bare tungsten(110), reaction [C5H15N2Si]* + Hf(NMe2)4 → NMe2* + [C5H15N2Si]Hf(NMe2)3* (Hf(NMe2)4 = tetrakis(dimethylamido)hafnium) at a full inhibitor layer of tris(dimethylamino)(methyl)silane (bound by SiMe(NMe2)3 → SiC5H15N2* + C2H6N*; 1.3 per nm²), cell footprint 1.48 nm², gas pressure set to 10 Pa
functional: transition-state theory on r²SCAN+rVV10
remark: not checked against measurements; from a constrained structure, not a true saddle; with estimated vibrations
log10 of the forward prefactor in s⁻¹ at 250 °C, with the adsorbed state as the initial state: 8.5
log10 of the rate constant from the adsorbed state in s⁻¹ at 250 °C: -26.2

bare copper(111), reaction [C6H5N]H* + Ta(NMe2)5 → [C6H5N]Ta(NMe2)4* + HNMe2 (Ta(NMe2)5 = pentakis(dimethylamido)tantalum) at a full inhibitor layer of aniline (bound by aniline → C6H6N* + ½ H2; 5.4 per nm²), cell footprint 1.48 nm², gas pressure set to 10 Pa
functional: transition-state theory on r²SCAN+rVV10
remark: not checked against measurements; a lower path may exist; an inhibitor lifts off the surface, over an unknown barrier; from a constrained structure, not a true saddle; includes a rearrangement of the surface; its electronic state is in doubt; with estimated vibrations
log10 of the forward prefactor in s⁻¹ at 250 °C, with the adsorbed state as the initial state: 14.1
log10 of the rate constant from the adsorbed state in s⁻¹ at 250 °C: -61.8

TiN(111) with θ(O) = 1 at the next N sites and θ(H) = 1/3 on top of the O, reaction O-H* + Mo(C6H6)2 → O-Mo(C6H6)(C6H6·H)*, cell footprint 0.93 nm², gas pressure set to 10 Pa
functional: transition-state theory on r²SCAN+rVV10
remark: this method missed its lab check on sticking probabilities; a lower path may exist; the path was followed in a higher electronic state; with estimated vibrations
log10 of the forward prefactor in s⁻¹ at 250 °C, with the adsorbed state as the initial state: 13.5
log10 of the rate constant from the adsorbed state in s⁻¹ at 250 °C: -4.6

non-crystalline HfO2 with 6.7 surface OH groups per square nanometer, reaction [C4H7O2]* + Hf(NMe2)4 → NMe2* + [C4H7O2]Hf(NMe2)3* (Hf(NMe2)4 = tetrakis(dimethylamido)hafnium) at a full inhibitor layer of butanoic acid (bound by nPrCOOH + OH* → C4H7O2* + H2O; 5.0 per nm²), less one molecule per cell,, cell footprint 1.19 nm², gas pressure set to 10 Pa
functional: transition-state theory on r²SCAN+rVV10
remark: not checked against measurements; a higher saddle may lie on the way; from a constrained structure, not a true saddle; one patch of a glass that a learned potential made; with estimated vibrations
log10 of the forward prefactor in s⁻¹ at 250 °C, with the adsorbed state as the initial state: 9.2
log10 of the rate constant from the adsorbed state in s⁻¹ at 250 °C: -20.1

bare ruthenium(0001), reaction Ru(tmm)(CO)3 → C7H5O3Ru* + H* (by C-H scission; Ru(tmm)(CO)3 = tricarbonyl(trimethylenemethane)ruthenium) at a full inhibitor layer of acetone (bound by acetone → C3H5O* + ½ H2; 4.4 per nm²), cell footprint 1.57 nm², gas pressure set to 10 Pa
functional: transition-state theory on r²SCAN+rVV10
remark: not checked against measurements; an unconfirmed saddle; the inhibitors move aside, over an unknown barrier; with estimated vibrations
log10 of the forward prefactor in s⁻¹ at 250 °C, with the adsorbed state as the initial state: 12.5
log10 of the rate constant from the adsorbed state in s⁻¹ at 250 °C: 0.0